crystal; case; functional; remark; 0 K thermochemical limit for the reaction [eV]
electron-induced loss of a singly charged iodine cation from gas-phase SiBrI₂ leaving neutral SiBrI and 2 free electrons; -; ωB97M-V//ωB97X-D3(BJ); not checked against measurements; 11.64
dissociative electron attachment to gas-phase CH₃CHF₂ yielding F⁻ and CH₃CHF; parent molecule: 1,1-difluoroethane; B2GP-PLYP-D3(BJ)//ωB97X-D3(BJ); not checked against measurements; 1.72
electron-induced loss of a singly charged hydrogen cation from gas-phase PH₂I leaving neutral PHI and 2 free electrons; -; CCSD(T)//ωB97X-D3(BJ); not checked against measurements; 16.85
gas-phase dissociative electron attachment e⁻ + Hf(iPr)Cl3 → HfCl3 + iPr⁻; -; PBE0-D3(BJ)//ωB97X-D3(BJ); not checked against measurements; 3.34
electron-induced loss of a singly charged fluorine cation from gas-phase GaH₂F leaving neutral GaH₂ and 2 free electrons; -; ωB97M-V//ωB97X-D3(BJ); not checked against measurements; 23.08
gas-phase dissociative electron attachment e⁻ + SiH3(iBu) → SiH3 + iBu⁻; -; CCSD(T)//ωB97X-D3(BJ); not checked against measurements; 3.51
gas-phase dissociative electron attachment e⁻ + TeHMe → TeMe + H⁻; -; PBE0-D3(BJ)//ωB97X-D3(BJ); not checked against measurements; 2.04
dissociative electron attachment to gas-phase ScI₂ yielding I⁻ and ScI; -; PBE0-D3(BJ)//ωB97X-D3(BJ); "not checked against measurements; a ground state's spin is unsure"; 0.65
gas-phase dissociative ionization e⁻ + SiMe2(NMe2)2 → SiMe(NMe2)2⁺ + CH3 + 2 e⁻; -; PBE0-D3(BJ)//ωB97X-D3(BJ); not checked against measurements; 8.96
the gas-phase dissociative ionization e⁻ + Ir(C5Me5) → Ir + C5Me5⁺ + 2 e⁻; -; B2GP-PLYP-D3(BJ)//ωB97X-D3(BJ); "not checked against measurements; includes a large, rough spin-orbit shift; a ground state's spin is unsure"; 10.08
the gas-phase dissociative electron attachment e⁻ + AlH(NMe2)2 → AlH(NMe2) + NMe2⁻; -; r2SCAN-D4//ωB97X-D3(BJ); not checked against measurements; 3.18
gas-phase ion-pair dissociation e⁻ + Ti(GeH₃)Cl₃ → Ti(GeH₃)Cl₂⁺ (rearranged) + Cl⁻ + e⁻; -; PBE0-D3(BJ)//ωB97X-D3(BJ); "not checked against measurements; a ground state's spin is unsure"; 8.49
the gas-phase dissociative electron attachment e⁻ + Al(acac)3 → Al(acac)2⁻ + acac; acac: acetylacetonato; PBE0-D3(BJ)//ωB97X-D3(BJ); "not checked against measurements; a ground state's spin is unsure"; 3.17
the gas-phase dissociative ionization e⁻ + ZrHF → ZrH + F⁺ + 2 e⁻; -; PBE0-D3(BJ)//ωB97X-D3(BJ); "not checked against measurements; a ground state's spin is unsure"; 24.03
the gas-phase dissociative electron attachment e⁻ + PEt3 → PEt2 + C2H5⁻; -; PBE0-D3(BJ)//ωB97X-D3(BJ); not checked against measurements; 3.27
electron-induced loss of a singly charged hydrogen cation from gas-phase SiH₂(CF₃) leaving neutral SiH(CF₃) and 2 free electrons; -; ωB97M-V//ωB97X-D3(BJ); not checked against measurements; 16.15
gas-phase EI fragmentation SiOF + e⁻ → [SiF]⁺ + O + 2e⁻; -; r2SCAN-D4//ωB97X-D3(BJ); not checked against measurements; 13.46
the gas-phase dissociative electron attachment e⁻ + AlCl3(py) → AlCl2(py) + Cl⁻; py: pyridine; r2SCAN-D4//ωB97X-D3(BJ); not checked against measurements; 1.65
gas-phase dissociative electron attachment e⁻ + SiF4(py) → SiF3(py)⁻ (as loosely held pieces) + F; py: pyridine; ωB97M-V//ωB97X-D3(BJ); not checked against measurements; 4.46
formation of the CHClCCl⁺/Cl⁻ ion pair in electron collisions with free C₂HCl₃ molecules; parent molecule: trichloroethylene; B2GP-PLYP-D3(BJ)//ωB97X-D3(BJ); not checked against measurements; 8.87
dissociative electron attachment to gas-phase Hf(NCO)₄ forming NCO⁻ and Hf(NCO)₃; -; PBE0-D3(BJ)//ωB97X-D3(BJ); not checked against measurements; 2.08
gas-phase ion-pair formation e⁻ + SnHMe3 → SnHMe2⁺ + CH3⁻ + e⁻; -; ωB97M-V//ωB97X-D3(BJ); not checked against measurements; 9.57
the gas-phase dissociative ionization e⁻ + SnMe3(OAc) → SnMe3 + OAc⁺ (rearranged) + 2 e⁻; -; B2GP-PLYP-D3(BJ)//ωB97X-D3(BJ); not checked against measurements; 11.77
H atom elimination from GeH₂F upon gas-phase electron capture to leave the GeHF⁻ anion; -; ωB97M-V//ωB97X-D3(BJ); not checked against measurements; 0.88